Simulation summary

SrO2 [Pnma] / HSE06 / calculated band gap: 4.6 eV
orthorhombic La2Pd5Ga3 [Ibam, orthorhombic] / r2SCAN / calculated band gap: 0.0 eV